[DFT (PBEsol)] Mo4VRu [P4/mmm]: average DOS within approximately ±0.2 eV of the Fermi level = 0.933 states/eV per atom, Voigt–Reuss–Hill shear modulus = 105.5 GPa, VRH Young's modulus = 280.1 GPa, elastic constant C11 = 430.2 GPa, elastic constant C12 = 174.8 GPa, elastic constant C13 = 199.9 GPa
[hybrid DFT (HSE06)] TiPdIrAu [I-4m2], in the TiPdNiAu lattice: average DOS within approximately ±0.2 eV of the Fermi level = 0.333 states/eV per atom, average Fermi velocity = 6.011 10⁵ m/s
[LDA (VWN)] Zr2N [P42/mnm]: average DOS within approximately ±0.2 eV of the Fermi level = 0.534 states/eV per atom
[r²SCAN-L] ScNbMoGa [P4mm], under biaxial strain of +0.5% in the (110) plane: average DOS within approximately ±0.2 eV of the Fermi level = 0.714 states/eV per atom, average Fermi velocity = 3.102 10⁵ m/s, strain energy = 0.875 meV/atom, average in-plane normal stress (+ tensile, − compressive) = 0.954 GPa
[SCAN+rVV10] Mg4RhCd [P4/mmm]: average DOS within approximately ±0.2 eV of the Fermi level = 0.298 states/eV per atom
[DFT (r2SCAN)] MoPd3 [R-3m], +4.5% shear strain between [1-100] and [11-20]: average DOS within approximately ±0.2 eV of the Fermi level = 0.950 states/eV per atom, average Fermi velocity = 4.178 10⁵ m/s, strain energy = 3.674 meV/atom, shear stress = 1.725 GPa
[PBEsol+SOC] Rh2CuPb [Fm-3m]: average DOS within approximately ±0.2 eV of the Fermi level = 0.406 states/eV per atom, average Fermi velocity = 4.923 10⁵ m/s
[BLYP] HfVCN [P-6m2] (remark: doubtful: the average over energy may be far from the value at the Fermi level itself, and can even change the other way): average DOS within approximately ±0.2 eV of the Fermi level = 0.180 states/eV per atom
[DFT (r2SCAN)] PtSn2 [I4/mcm]: average DOS within approximately ±0.2 eV of the Fermi level = 0.465 states/eV per atom, orientationally averaged unscreened plasma frequency = 5.020 eV, intraband plasma frequency ωp (E ∥ ab) = 5.233 eV, bare c-axis plasma frequency ωp,c = 4.565 eV, (ρλ)_avg over directions = 13.29 10⁻¹⁶ Ω m², ρλ perpendicular to the c-axis = 12.18 10⁻¹⁶ Ω m²
[DFT (r2SCAN)] SrMgPdGe2 [I-4m2]: average DOS within approximately ±0.2 eV of the Fermi level = 0.312 states/eV per atom, orientationally averaged unscreened plasma frequency = 4.271 eV, intraband plasma frequency ωp (E ∥ ab) = 4.387 eV, bare c-axis plasma frequency ωp,c = 4.028 eV, (ρλ)_avg over directions = 19.94 10⁻¹⁶ Ω m², ρλ perpendicular to the c-axis = 19.42 10⁻¹⁶ Ω m²
[DFT (r2SCAN)] La2InSn3Al4 [Amm2], in the La2InGa3Al4 lattice: average DOS within approximately ±0.2 eV of the Fermi level = 0.421 states/eV per atom
[hybrid DFT (HSE06)] Ti6O [P-31m], +2.4% uniaxial strain along [0001]: average DOS within approximately ±0.2 eV of the Fermi level = 0.473 states/eV per atom, strain energy = 7.284 meV/atom, uniaxial tensile stress (negative in compression) = 6.487 GPa
[DFT (PBEsol)] CaRh2B2 [Fddd]: average DOS within approximately ±0.2 eV of the Fermi level = 0.191 states/eV per atom
[optPBE-vdW] WTa2V3C3 [P3m1]: average DOS within approximately ±0.2 eV of the Fermi level = 0.464 states/eV per atom
[AM05] V2Os3 [I4/mmm]: average DOS within approximately ±0.2 eV of the Fermi level = 0.898 states/eV per atom
[DFT (LDA)] BaInAu2Zn [I-4m2]: average DOS within approximately ±0.2 eV of the Fermi level = 0.522 states/eV per atom